Formula & System & Functional & Remark & Transition level above valence band of amorphous SiO2 (+1/0) [eV] & Transition level below conduction band of amorphous SiO2 (+1/0) [eV] & Transition level above valence band of monoclinic ZrO2 (0/-1) [eV] & Transition level below conduction band of monoclinic ZrO2 (0/-1) [eV] & Transition level above valence band of amorphous SiO2 (0/-1) [eV] & Transition level below conduction band of amorphous SiO2 (0/-1) [eV] \\
\hline
O vacancy in the near-interface region of crystalline monoclinic ZrO₂(001) on amorphous SiO₂ & 5.9 Å into the monoclinic ZrO₂ layer from interface 2, 3-fold coordinated by Zr & DFT-HSE06 & one site in one model; this method missed its lab check & 4.77 & 2.70 & 5.06 & 0.15 & 5.66 & 1.81 \\